BeO in No. 186, intrinsic I_1 fault on the (0001) plane, ε_∥ = −2% (biaxial, in-plane, tension positive) by PBEsol on r²SCAN geometries -> −eΔφ across the fault, going toward the cation face (φ = electrostatic potential) -0.101 eV
SiC in No. 186, extrinsic SF on (0001) by HSE06 on r²SCAN geometries -> −eΔφ across the fault, going toward the cation face (φ = electrostatic potential) -0.383 eV
AlAs in No. 216, (111) coherent twin boundary, rotational twin, 2% biaxial compressive strain in-plane by LDA on r²SCAN geometries -> −eΔφ across the fault, going toward the cation face (φ = electrostatic potential) 0.015 eV
InN in No. 186, (0001) intrinsic stacking fault with ...ABABCACA... stacking, 3% tensile strain normal to the plane, including the work done against the constant normal stress by PBEsol on r²SCAN geometries -> −eΔφ across the fault, going toward the cation face (φ = electrostatic potential) -0.120 eV
GaAs in No. 216, (111) coherent twin boundary, rotation-type twin, normal tensile strain ε_⊥ = 3%, enthalpy at the fixed stress of that strain by PBEsol on r²SCAN geometries -> −eΔφ across the fault, going toward the cation face (φ = electrostatic potential) -0.004 eV
GaN in No. 186, intrinsic I_1 fault on the (0001) plane, ε_∥ = −2% (biaxial, in-plane, tension positive) by PBEsol on r²SCAN geometries -> −eΔφ across the fault, going toward the cation face (φ = electrostatic potential) -0.063 eV
CdS in P63mc, I1 stacking fault on (0001) by LDA on r²SCAN geometries -> −eΔφ across the fault, going toward the cation face (φ = electrostatic potential) -0.032 eV
BN in No. 216, four-layer ABAB-stacked (hexagonal) inclusion on (111), for the two interfaces together by HSE06 on r²SCAN geometries -> −eΔφ across the fault, going toward the cation face (φ = electrostatic potential) 0.176 eV
ZnS in No. 186, (0001) intrinsic stacking fault with ...ABABCACA... stacking by LDA on r²SCAN geometries -> −eΔφ across the fault, going toward the cation face (φ = electrostatic potential) -0.008 eV
AlN in No. 186, T2-type planar fault (I3) lying on (0001) by HSE06 on r²SCAN geometries -> −eΔφ across the fault, going toward the cation face (φ = electrostatic potential) -0.575 eV
GaP in No. 216, four-layer ABAB-stacked (hexagonal) inclusion on (111), for the two interfaces together by PBEsol on r²SCAN geometries -> −eΔφ across the fault, going toward the cation face (φ = electrostatic potential) -0.021 eV
BAs in F-43m, intrinsic stacking fault on (111) by HSE06 on r²SCAN geometries -> −eΔφ across the fault, going toward the cation face (φ = electrostatic potential) -0.067 eV
ZnO in No. 186, (0001) intrinsic stacking fault with ...ABABCACA... stacking, ε_∥ = −2% (biaxial, in-plane, tension positive) by HSE06 on r²SCAN geometries -> −eΔφ across the fault, going toward the cation face (φ = electrostatic potential) -0.114 eV
InSb in F-43m, coherent twin boundary on (111), a rotation twin, under 3% tensile strain along the plane's normal, counting the work against that constant stress by LDA on r²SCAN geometries -> −eΔφ across the fault, going toward the cation face (φ = electrostatic potential) -0.006 eV
BeSe in F-43m, intrinsic stacking fault on (111) by PBEsol on r²SCAN geometries -> −eΔφ across the fault, going toward the cation face (φ = electrostatic potential) -0.015 eV
BP in No. 216, intrinsic-type stacking fault on the (111) plane by LDA on r²SCAN geometries -> −eΔφ across the fault, going toward the cation face (φ = electrostatic potential) -0.102 eV